Within r2SCAN with spin–orbit coupling, orthorhombic C₇H₈N₄ (P2₁2₁2, No. 18) is found to have a r2SCAN+SOC band gap of 4.66 eV.
Within r2SCAN with spin–orbit coupling, CaYbGe2N4 (I-4) is found to have a r2SCAN+SOC band gap of 0.00 eV.
Within r2SCAN with spin–orbit coupling, monoclinic ZnCu₂SiTe₃S (Cm, No. 8) is found to have a r2SCAN+SOC band gap of 0.49 eV.
rhombohedral ZrSc₃K₃Se₈ (R3̄m, No. 166) was studied in r2SCAN with spin–orbit coupling, where its r2SCAN+SOC band gap equals 1.22 eV.
Rb6PbBr8 (R-3) was studied in r2SCAN with spin–orbit coupling, where its r2SCAN+SOC band gap equals 3.63 eV.
tetragonal ordered Mg₀.₅Zn₀.₅Po (I4̄2d, No. 122) was studied in r2SCAN with spin–orbit coupling, where its r2SCAN+SOC band gap equals 0.26 eV.
Within r2SCAN with spin–orbit coupling, monoclinic ThCs₂Br₄Cl₂ (C2/m, No. 12) is found to have a r2SCAN+SOC band gap of 4.46 eV.
Within r2SCAN with spin–orbit coupling, monoclinic BiIr₂Ti₂Sb (Pm, No. 6) is found to have a r2SCAN+SOC band gap of 0.91 eV.
hexagonal Zn₄OF₆ (P6₃mc, No. 186) was studied in r2SCAN with spin–orbit coupling, where its r2SCAN+SOC band gap equals 3.00 eV.
CaLaCuSeS2 (Cmcm) was studied in r2SCAN with spin–orbit coupling, where its r2SCAN+SOC band gap equals 1.56 eV.
Within r2SCAN with spin–orbit coupling, monoclinic ScBiK₂Te₄ (P2/m, No. 10) is found to have a r2SCAN+SOC band gap of 1.17 eV.
monoclinic C₂O₂Cl₄ (P2₁/c, No. 14) was studied in r2SCAN with spin–orbit coupling, where its r2SCAN+SOC band gap equals 5.15 eV.
trigonal Hf₂CN₄ (P3̄m1, No. 164) was studied in r2SCAN with spin–orbit coupling, where its r2SCAN+SOC band gap equals 2.79 eV.
In(IO3)2(OH)·H2O (P-1) was studied in r2SCAN with spin–orbit coupling, where its r2SCAN+SOC band gap equals 4.01 eV.
triclinic C₈H₁₆LiNO (P1̄, No. 2) was studied in r2SCAN with spin–orbit coupling, where its r2SCAN+SOC band gap equals 3.22 eV.
Within r2SCAN with spin–orbit coupling, monoclinic AlCsS₃ (Cc, No. 9) is found to have a r2SCAN+SOC band gap of 2.83 eV.